DFT results

formula; case; method; remark; C 1s BE shift from the C site in an isolated Hhfac molecule coordinated to O and 2 C (adjacent non-hydrogen atoms at 1.23, 1.43 and 1.54 Å) [eV]
bare (100) face of MgO; C atom (bonded to O and 2 C, and to O of the surface) of intact adsorbed hexafluoroacetylacetone (enol), adsorbed at a surface density of 0.71 × 10¹⁴ per cm²; HSE06 ΔSCF on r2SCAN+rVV10 geometries; "not checked against measurements; at best metastable, as a reacted form is lower; a bond of the surface opens"; -1.53